scalar-relativistic PBE0 run on an isolated pair of neutral W and Pb atoms, lowest electronic state found, relative to the separate atoms (remark: not checked against measurements) finished: interatomic potential energy U(r) at r = 0.45 Å = 7967.0 eV, interatomic potential energy U(r) at r = 0.5 Å = 5536.7 eV, interatomic potential energy U(r) at r = 0.6 Å = 2855.5 eV, interatomic potential energy U(r) at r = 0.7 Å = 1590.0 eV, interatomic potential energy U(r) at r = 0.8 Å = 925.8 eV, interatomic potential energy U(r) at r = 0.9 Å = 559.0 eV
scalar-relativistic ωB97M-V run on two-atom system of uncharged Be and Pd in free space, most stable electronic state found, E = 0 for the dissociated atoms (remark: not checked against measurements) finished: interatomic potential energy U(r) at r = 0.9 Å = 49.37 eV, interatomic potential energy U(r) at r = 1 Å = 28.85 eV, interatomic potential energy U(r) at r = 1.1 Å = 16.60 eV, interatomic potential energy U(r) at r = 1.2 Å = 9.198 eV, interatomic potential energy U(r) at r = 1.3 Å = 4.655 eV, interatomic potential energy U(r) at r = 1.4 Å = 1.830 eV
scalar-relativistic PBE0 run on two-atom system of uncharged Rh and Cd in free space, most stable electronic state found, E = 0 for the dissociated atoms (remark: not checked against measurements) finished: interatomic potential energy U(r) at r = 2.4 Å = -0.607 eV
scalar-relativistic CCSD(T) run on two-atom system of uncharged C and Sb in free space, most stable electronic state found, E = 0 for the dissociated atoms (remark: not checked against measurements) finished: interatomic potential energy U(r) at r = 1.1 Å = 34.64 eV, interatomic potential energy U(r) at r = 1.2 Å = 20.54 eV, interatomic potential energy U(r) at r = 1.3 Å = 11.05 eV, interatomic potential energy U(r) at r = 1.4 Å = 4.839 eV, interatomic potential energy U(r) at r = 1.5 Å = 0.953 eV, interatomic potential energy U(r) at r = 1.6 Å = -1.340 eV
scalar-relativistic r2SCAN run on two-atom system of uncharged Ba and Tl in free space, most stable electronic state found, E = 0 for the dissociated atoms (remark: not checked against measurements) finished: interatomic potential energy U(r) at r = 0.4 Å = 9419.5 eV, interatomic potential energy U(r) at r = 0.45 Å = 6620.5 eV, interatomic potential energy U(r) at r = 0.5 Å = 4811.4 eV, interatomic potential energy U(r) at r = 0.6 Å = 2676.0 eV, interatomic potential energy U(r) at r = 0.7 Å = 1554.8 eV, interatomic potential energy U(r) at r = 0.8 Å = 952.2 eV
scalar-relativistic ωB97M-V run on two-atom system of uncharged Rh and Tl in free space, most stable electronic state found, E = 0 for the dissociated atoms (remark: not checked against measurements) finished: interatomic potential energy U(r) at r = 0.9 Å = 468.9 eV, interatomic potential energy U(r) at r = 1 Å = 297.1 eV
scalar-relativistic ωB97M-V run on an isolated pair of neutral O and Si atoms, lowest electronic state found, relative to the separate atoms (remark: not checked against measurements) finished: interatomic potential energy U(r) at r = 0.8 Å = 69.13 eV, interatomic potential energy U(r) at r = 0.9 Å = 35.79 eV, interatomic potential energy U(r) at r = 1 Å = 15.41 eV, interatomic potential energy U(r) at r = 1.1 Å = 3.573 eV, interatomic potential energy U(r) at r = 1.2 Å = -3.014 eV, interatomic potential energy U(r) at r = 1.3 Å = -6.433 eV
scalar-relativistic r2SCAN run on two-atom system of uncharged Ar and K in free space, most stable electronic state found, E = 0 for the dissociated atoms (remark: not checked against measurements) finished: interatomic potential energy U(r) at r = 0.45 Å = 1071.3 eV, interatomic potential energy U(r) at r = 0.5 Å = 812.2 eV, interatomic potential energy U(r) at r = 0.6 Å = 500.8 eV, interatomic potential energy U(r) at r = 0.7 Å = 330.7 eV, interatomic potential energy U(r) at r = 0.8 Å = 218.2 eV, interatomic potential energy U(r) at r = 0.9 Å = 142.4 eV
scalar-relativistic ωB97M-V run on two-atom system of uncharged Te and Pb in free space, most stable electronic state found, E = 0 for the dissociated atoms (remark: not checked against measurements) finished: interatomic potential energy U(r) at r = 0.4 Å = 9107.9 eV, interatomic potential energy U(r) at r = 0.45 Å = 6405.1 eV, interatomic potential energy U(r) at r = 0.5 Å = 4664.3 eV, interatomic potential energy U(r) at r = 0.6 Å = 2632.9 eV, interatomic potential energy U(r) at r = 0.7 Å = 1536.5 eV, interatomic potential energy U(r) at r = 0.8 Å = 937.1 eV
scalar-relativistic MP2 run on two-atom system of uncharged Be and Br in free space, most stable electronic state found, E = 0 for the dissociated atoms (remark: not checked against measurements) finished: interatomic potential energy U(r) at r = 0.1 Å = 9751.1 eV, interatomic potential energy U(r) at r = 0.125 Å = 6756.7 eV, interatomic potential energy U(r) at r = 0.15 Å = 4883.6 eV, interatomic potential energy U(r) at r = 0.2 Å = 2788.6 eV, interatomic potential energy U(r) at r = 0.25 Å = 1755.5 eV, interatomic potential energy U(r) at r = 0.3 Å = 1195.0 eV
scalar-relativistic LDA run on two-atom system of uncharged O and Na in free space, most stable electronic state found, E = 0 for the dissociated atoms (remark: not checked against measurements) finished: interatomic potential energy U(r) at r = 1.3 Å = 3.063 eV, interatomic potential energy U(r) at r = 1.4 Å = 0.456 eV, interatomic potential energy U(r) at r = 1.5 Å = -1.175 eV, interatomic potential energy U(r) at r = 1.6 Å = -2.151 eV
scalar-relativistic Hartree-Fock run on two-atom system of uncharged B and Re in free space, most stable electronic state found, E = 0 for the dissociated atoms (remark: not checked against measurements) finished: interatomic potential energy U(r) at r = 0.2 Å = 5996.1 eV, interatomic potential energy U(r) at r = 0.25 Å = 3651.8 eV, interatomic potential energy U(r) at r = 0.3 Å = 2387.1 eV, interatomic potential energy U(r) at r = 0.35 Å = 1622.0 eV, interatomic potential energy U(r) at r = 0.4 Å = 1129.1 eV, interatomic potential energy U(r) at r = 0.45 Å = 804.8 eV
scalar-relativistic MP2 run on Kr + Kr system (two neutral atoms in free space), most stable electronic state found, E = 0 for the dissociated atoms (remark: the same calculation in r2SCAN missed its lab check on noble gases' repulsion below 80 eV) finished: interatomic potential energy U(r) at r = 3.25 Å = 0.098 eV, interatomic potential energy U(r) at r = 3.5 Å = 0.021 eV, interatomic potential energy U(r) at r = 3.75 Å = -0.007 eV
scalar-relativistic ωB97M-V run on an isolated pair of neutral K and Fe atoms, lowest electronic state found, relative to the separate atoms (remark: not checked against measurements) finished: interatomic potential energy U(r) at r = 0.5 Å = 952.5 eV, interatomic potential energy U(r) at r = 0.6 Å = 530.6 eV, interatomic potential energy U(r) at r = 0.7 Å = 289.4 eV, interatomic potential energy U(r) at r = 0.8 Å = 167.4 eV, interatomic potential energy U(r) at r = 0.9 Å = 103.7 eV, interatomic potential energy U(r) at r = 1 Å = 67.33 eV
scalar-relativistic ωB97M-V run on two-atom system of uncharged Y and Hf in free space, most stable electronic state found, E = 0 for the dissociated atoms (remark: not checked against measurements; lacks spin-orbit coupling, which matters here) finished: interatomic potential energy U(r) at r = 1.1 Å = 141.1 eV, interatomic potential energy U(r) at r = 1.2 Å = 91.23 eV, interatomic potential energy U(r) at r = 1.3 Å = 59.51 eV, interatomic potential energy U(r) at r = 1.4 Å = 38.75 eV, interatomic potential energy U(r) at r = 1.5 Å = 25.08 eV, interatomic potential energy U(r) at r = 1.6 Å = 15.95 eV
scalar-relativistic LDA run on two-atom system of uncharged K and Ba in free space, most stable electronic state found, E = 0 for the dissociated atoms (remark: not checked against measurements) finished: interatomic potential energy U(r) at r = 2 Å = 6.925 eV, interatomic potential energy U(r) at r = 2.2 Å = 3.780 eV, interatomic potential energy U(r) at r = 2.4 Å = 2.145 eV, interatomic potential energy U(r) at r = 2.6 Å = 1.281 eV, interatomic potential energy U(r) at r = 2.8 Å = 0.780 eV, interatomic potential energy U(r) at r = 3 Å = 0.456 eV
scalar-relativistic PBE0 run on two-atom system of uncharged Pb and Bi in free space, most stable electronic state found, E = 0 for the dissociated atoms (remark: not checked against measurements; lacks spin-orbit coupling, which matters here) finished: interatomic potential energy U(r) at r = 2 Å = 4.637 eV, interatomic potential energy U(r) at r = 2.2 Å = 0.508 eV, interatomic potential energy U(r) at r = 2.4 Å = -1.164 eV, interatomic potential energy U(r) at r = 2.6 Å = -1.918 eV
scalar-relativistic Hartree-Fock run on two-atom system of uncharged Mg and Ni in free space, most stable electronic state found, E = 0 for the dissociated atoms (remark: not checked against measurements) finished: interatomic potential energy U(r) at r = 1.6 Å = 6.752 eV, interatomic potential energy U(r) at r = 1.8 Å = 4.048 eV, interatomic potential energy U(r) at r = 2 Å = 2.681 eV, interatomic potential energy U(r) at r = 2.2 Å = 2.001 eV
scalar-relativistic r2SCAN run on two-atom system of uncharged H and Bi in free space, most stable electronic state found, E = 0 for the dissociated atoms (remark: not checked against measurements; lacks spin-orbit coupling, which matters here) finished: interatomic potential energy U(r) at r = 1.1 Å = 6.380 eV, interatomic potential energy U(r) at r = 1.2 Å = 2.908 eV, interatomic potential energy U(r) at r = 1.3 Å = 0.657 eV, interatomic potential energy U(r) at r = 1.4 Å = -0.772 eV, interatomic potential energy U(r) at r = 1.5 Å = -1.643 eV
scalar-relativistic r2SCAN run on two-atom system of uncharged Pd and Pb in free space, most stable electronic state found, E = 0 for the dissociated atoms (remark: not checked against measurements) finished: interatomic potential energy U(r) at r = 0.9 Å = 498.9 eV, interatomic potential energy U(r) at r = 1 Å = 317.4 eV, interatomic potential energy U(r) at r = 1.1 Å = 205.3 eV
scalar-relativistic r2SCAN run on an isolated pair of neutral H and Mo atoms, lowest electronic state found, relative to the separate atoms (remark: not checked against measurements) finished: interatomic potential energy U(r) at r = 1.2 Å = 0.939 eV, interatomic potential energy U(r) at r = 1.3 Å = -0.572 eV, interatomic potential energy U(r) at r = 1.4 Å = -1.508 eV
scalar-relativistic PBE0 run on an isolated pair of neutral La and Hg atoms, lowest electronic state found, relative to the separate atoms (remark: not checked against measurements) finished: interatomic potential energy U(r) at r = 0.9 Å = 572.2 eV, interatomic potential energy U(r) at r = 1 Å = 358.2 eV, interatomic potential energy U(r) at r = 1.1 Å = 227.6 eV, interatomic potential energy U(r) at r = 1.2 Å = 147.3 eV, interatomic potential energy U(r) at r = 1.3 Å = 97.25 eV, interatomic potential energy U(r) at r = 1.4 Å = 65.32 eV
scalar-relativistic Hartree-Fock run on two-atom system of uncharged Sr and Os in free space, most stable electronic state found, E = 0 for the dissociated atoms (remark: not checked against measurements) finished: interatomic potential energy U(r) at r = 0.8 Å = 615.2 eV, interatomic potential energy U(r) at r = 0.9 Å = 376.9 eV, interatomic potential energy U(r) at r = 1 Å = 233.2 eV
scalar-relativistic PBE0 run on two-atom system of uncharged Ar and Zr in free space, most stable electronic state found, E = 0 for the dissociated atoms (remark: not checked against measurements) finished: interatomic potential energy U(r) at r = 0.6 Å = 769.7 eV, interatomic potential energy U(r) at r = 0.7 Å = 481.6 eV, interatomic potential energy U(r) at r = 0.8 Å = 310.4 eV, interatomic potential energy U(r) at r = 0.9 Å = 201.6 eV, interatomic potential energy U(r) at r = 1 Å = 132.2 eV, interatomic potential energy U(r) at r = 1.1 Å = 89.06 eV
scalar-relativistic r2SCAN run on an isolated pair of neutral F and Ta atoms, lowest electronic state found, relative to the separate atoms (remark: not checked against measurements; lacks spin-orbit coupling, which matters here) finished: interatomic potential energy U(r) at r = 1.4 Å = -0.163 eV, interatomic potential energy U(r) at r = 1.5 Å = -3.469 eV
scalar-relativistic Hartree-Fock run on two-atom system of uncharged He and Cd in free space, most stable electronic state found, E = 0 for the dissociated atoms (remark: not checked against measurements) finished: interatomic potential energy U(r) at r = 0.3 Å = 848.7 eV, interatomic potential energy U(r) at r = 0.35 Å = 585.9 eV, interatomic potential energy U(r) at r = 0.4 Å = 412.7 eV, interatomic potential energy U(r) at r = 0.45 Å = 297.3 eV, interatomic potential energy U(r) at r = 0.5 Å = 219.2 eV, interatomic potential energy U(r) at r = 0.6 Å = 127.3 eV
scalar-relativistic r2SCAN run on two-atom system of uncharged Cl and Pb in free space, most stable electronic state found, E = 0 for the dissociated atoms (remark: not checked against measurements; lacks spin-orbit coupling, which matters here) finished: interatomic potential energy U(r) at r = 1 Å = 167.0 eV, interatomic potential energy U(r) at r = 1.1 Å = 110.6 eV, interatomic potential energy U(r) at r = 1.2 Å = 73.93 eV, interatomic potential energy U(r) at r = 1.3 Å = 49.19 eV, interatomic potential energy U(r) at r = 1.4 Å = 32.16 eV, interatomic potential energy U(r) at r = 1.5 Å = 20.35 eV
scalar-relativistic MP2 run on two-atom system of uncharged S and Co in free space, most stable electronic state found, E = 0 for the dissociated atoms (remark: not checked against measurements) finished: interatomic potential energy U(r) at r = 1.3 Å = 10.31 eV, interatomic potential energy U(r) at r = 1.4 Å = 5.403 eV, interatomic potential energy U(r) at r = 1.5 Å = 1.813 eV, interatomic potential energy U(r) at r = 1.6 Å = -0.406 eV
scalar-relativistic ωB97M-V run on two-atom system of uncharged Ne and Hf in free space, most stable electronic state found, E = 0 for the dissociated atoms (remark: not checked against measurements; lacks spin-orbit coupling, which matters here) finished: interatomic potential energy U(r) at r = 2.4 Å = 0.432 eV, interatomic potential energy U(r) at r = 2.6 Å = 0.273 eV, interatomic potential energy U(r) at r = 2.8 Å = 0.170 eV, interatomic potential energy U(r) at r = 3 Å = 0.097 eV, interatomic potential energy U(r) at r = 3.25 Å = 0.043 eV
scalar-relativistic LDA run on an isolated pair of neutral Ta and W atoms, lowest electronic state found, relative to the separate atoms (remark: not checked against measurements) finished: interatomic potential energy U(r) at r = 1 Å = 253.8 eV
scalar-relativistic ωB97M-V run on an isolated pair of neutral Be and Cd atoms, lowest electronic state found, relative to the separate atoms (remark: not checked against measurements) finished: interatomic potential energy U(r) at r = 0.9 Å = 60.42 eV, interatomic potential energy U(r) at r = 1 Å = 39.28 eV, interatomic potential energy U(r) at r = 1.1 Å = 26.47 eV, interatomic potential energy U(r) at r = 1.2 Å = 18.38 eV, interatomic potential energy U(r) at r = 1.3 Å = 13.06 eV, interatomic potential energy U(r) at r = 1.4 Å = 9.438 eV
scalar-relativistic MP2 run on two-atom system of uncharged Ar and Cs in free space, most stable electronic state found, E = 0 for the dissociated atoms (remark: not checked against measurements) finished: interatomic potential energy U(r) at r = 1.5 Å = 36.93 eV, interatomic potential energy U(r) at r = 1.6 Å = 27.30 eV, interatomic potential energy U(r) at r = 1.8 Å = 14.97 eV, interatomic potential energy U(r) at r = 2 Å = 8.129 eV, interatomic potential energy U(r) at r = 2.2 Å = 4.327 eV, interatomic potential energy U(r) at r = 2.4 Å = 2.254 eV